| Crystal | Space group | Case | Method | Remark | Result |
|---|---|---|---|---|---|
| 3-atom nickel cluster on the (111) surface of silicon, each top Si atom capped by one H | - | energetically lowest form found, including reactive binding to the surface | r2SCAN+rVV10 | an atom lies within the surface; it reacts with the surface, and a lower structure may well be missing | shortest distance to a surface Si atom 2.24 Å |
| monoclinic HfO₂ | - | F_O–In_Hf, charge -1, spin 1/2, on the O site with 3 Hf at a mean 2.08 Å, about C1 symmetry, nucleus: In with 6 O at 2.16 to 2.41 Å and 1 F at 2.28 Å, part of the defect and with the most spin | PBEsol on HSE06 geometries | this charge is never the stable one | site spin magnetisation (Voronoi-cell integration) 0.345 electrons |
| α-quartz SiO2(10-10) with 7.6 vicinal silanols per nm² | - | etch step (*O)3SiF + HF(g) + NH3(g) → (*O)2SiF2 + *OH + NH3(g) (HF breaking the Si-O back bond, with NH3 as the proton's relay), 1.31 nm² cell | HSE06-D3(BJ)//r2SCAN+rVV10 with a ωB97M-V cluster correction | r2SCAN+rVV10 missed its lab check on barriers; a higher saddle may lie on the way; the reference surface relaxed to a lower form | barrier height relative to the separated reactants -0.05 eV; backward activation energy Ea,b (adsorbed products as reference) 0.10 eV |
| α-Ge | - | Ga_Ge–N_Ge, most stable configuration of each charge state | DD-r2SCAN | - | V_rel (q = 0) -25.7 Å³; formation energy sensitivity to equibiaxial tensile strain in the (001) plane for the defect with charge 0, ∂E_form/∂ε 154 meV/%; minimum ∂E_form/∂ε over orientations, uniaxial tension along [110] with lateral relaxation, charge state 0 75 meV/%; rate of change of the formation energy with uniaxial-stress tensile strain along [110], q = 0, highest value over orientations 76 meV/% |
| Ga-Zn-O in the amorphous phase (Ga:Zn at. ratio 5:1) | - | O atom (bonded to 2 Ga and 1 Zn; 3.88 Å from the defect) at interstitial H (charge -1; as H on metal; nearest metals Ga at 1.7 Å, Ga at 1.8 Å, Ga at 2.8 Å, Ga at 3.0 Å and Ga at 3.6 Å) | r²SCAN | such values missed their lab check; a learned potential made the glass; usually not the lowest form at this charge; includes a lasting rearrangement of the glass | NQCC C_Q for ¹⁷O 5.42 MHz; asymmetry parameter η of the electric field gradient tensor 0.48 |
| clean Ir(111) surface | - | C atom (in C9H17N2Zr; bonded to 3 H and N; one of 4 alike) of reacted ZrCp(NMe2)3 (split into C9H17N2Zr (on Ir) and C2H6N (on Ir)), θ = 0.98 nm⁻² | RPBE ΔSCF on r2SCAN+rVV10 geometries | not checked against measurements; other products may be lower | C 1s XPS chemical shift vs. C bonded to 3 H and N in gas-phase CpZr[N(CH3)2]3 (adsorbate-free surface work function added) -0.21 eV |
| reaction W((CH3)3CN)2(N(CH3)2)2(g) + 12 O2(g) → W(s) + 12 CO2(g) + 15 H2(g) + 2 N2(g) | - | - | r2SCAN+rVV10//rev-vdW-DF2 | this method missed its lab check, putting depositions too far uphill | reaction energy (electronic) -39.35 eV; ΔG at 200 °C with each gas at 1 bar -51.20 eV; ΔG at 300 °C with each gas at 1 bar -53.10 eV; ΔG at 400 °C with each gas at 1 bar -55.05 eV |
| TiO₂ in the rutile structure with In on 1 of the Ti sites and Cl on 1 of the O sites in 16 formula units | - | stress-free Cm structure, most stable atomic arrangement found, ideal rutile cell setting (a ≤ b) | PBEsol on r2SCAN+rVV10 geometries | not checked against measurements; the rutile cell can't hold a distortion that may lower it | average BEC of O along a -2.88 e; average Born effective charge of O along the b axis -2.85 e; mean O Born charge Z* parallel to the c axis -3.56 e; average BEC of Cl along a -1.18 e; average Born effective charge of Cl along the b axis -1.27 e; mean Cl Born charge Z* parallel to the c axis -1.50 e |
| a-InGaZnO₄ model prepared by cooling at 3 K/ps | - | O atom (bonded to 1 In and 2 Ga; 3.18 Å from the defect) at an O vacancy (charge 0; the missing O was bonded to 2 In and 1 Ga; nearest metals In at 1.4 Å, In at 2.3 Å, Ga at 2.4 Å, In at 3.1 Å and Zn at 3.2 Å) | LAK on r2SCAN geometries | such values missed their lab check; a learned potential made the glass | NQCC C_Q for ¹⁷O 4.44 MHz |
| near-interface oxygen vacancy in a-HfO₂/a-Al₂O₃ | - | 5.5 Å from interface 1 in a-HfO₂, coordinated by 3 Hf | TASK | one site in one model; a metastable level in HSE06; not converged with the cell's size; the same calculation in HSE06 missed its lab check | (+1/0) charge transition level above the VBM of amorphous HfO₂ 3.79 eV |
| reaction Ru(Cp)* + H* → Ru* + CpH* on Al-terminated RuAl(100) | - | - | harmonic transition-state theory on RPBE//rev-vdW-DF2 | the saddle is only one stage's, and another may be higher; DFT didn't follow the whole path; the saddle is mainly another motion than the bond's breaking | log10 of the forward rate constant in s⁻¹ at 200 °C, per site at unit coverages -17.1; log10 of the forward rate constant in s⁻¹ at 300 °C, per site at unit coverages -12.1; log10 of the forward rate constant in s⁻¹ at 400 °C, per site at unit coverages -8.7; log10 of the reverse rate constant in s⁻¹ at 300 °C, per site at unit coverages 2.7 |
| gaseous CH2=CHCN | - | name: acrylonitrile | G0W0@ωB97X-D3(BJ)//ωB97X-D3(BJ) | - | EB of occupied level 1 (numbered from the HOMO, degenerate levels grouped) 11.1 eV; EB of occupied level 2 (numbered from the HOMO, degenerate levels grouped) 12.7 eV; EB of occupied level 3 (numbered from the HOMO, degenerate levels grouped) 13.4 eV; EB of occupied level 4 (numbered from the HOMO, degenerate levels grouped) 13.8 eV; EB of occupied level 5 (numbered from the HOMO, degenerate levels grouped) 14.9 eV; EB of occupied level 6 (numbered from the HOMO, degenerate levels grouped) 16.7 eV |
| cleavage of the Si–N bond of the silicon nitride cluster model Si(NH₂)₃-NH₂ by H₃PO₄ in aqueous solution | - | extra explicit waters: 4, etchant: 1 M, mechanism: associative | ωB97M-V/C-PCM//B3LYP-D4 | this method missed its lab check | relative Gibbs energy of TS4 (Si-O bond forming, 25 °C, separated reactants = 0) -6.9 kJ mol⁻¹; ΔG(INT4) vs. separated reactants (adduct, 25 °C) -86.3 kJ mol⁻¹; Gibbs free energy of TS5 (H transfer) relative to the separated reactants at 25 °C -61.9 kJ mol⁻¹; ΔG of the fifth intermediate (adduct) vs. separated reactants at 25 °C -98.7 kJ mol⁻¹; TS6 Gibbs energy vs. free reactants (Si-N bond rupture, 25 °C) -54.0 kJ mol⁻¹; Gibbs free energy change from the separated reactants to the product complex at 25 °C -118.1 kJ mol⁻¹ |
| β-Si3N4(0001) with 6.0 NH2 and 6.0 NH per nm² | - | band of the rock of BH2 bonded to B and N (one mode per cell) at the reacting site after the step N-H* + B2H6 → N-B2H5* + H2, 1.5 nm² cell | r2SCAN+rVV10 | such values missed their lab check in r2SCAN+rVV10; the product may have lower forms | vibrational frequency in the harmonic approximation 948 cm-1 |
| bare Rh(111) surface | - | ordered monolayer of the amine C4H11N (R-NH2 → RNH2*, R = butyl), surface density 5.36 molecules per nm², 1 in each cell | rev-vdW-DF2 | this kind of calculation missed its lab check | SAM thickness (uncoated surface's top atom to molecules' top atom, H atoms excluded) 7.1 Å |
| beta-Ga₂O₃ | C2/m | In_Ga–Mg_Ga, charge 0, spin 1/2, on the Ga site with 6 O at a mean 2.00 Å and the Ga site with 6 O at a mean 2.00 Å, about C1 symmetry, nucleus: Ga with 4 O at 1.81 to 1.91 Å, 1.91 Å from the atom with the most spin | HSE06 | - | ⁶⁹Ga quadrupolar coupling constant CQ 33.5 MHz; ηQ 0.25; site spin magnetisation (Voronoi-cell integration) -0.005 electrons; net s-electron spin within the atom's projector augmented-wave sphere -0.005 electrons; integrated p spin density inside the atomic PAW sphere -0.010 electrons; d contribution to the site's PAW-sphere spin magnetisation 0.006 electrons |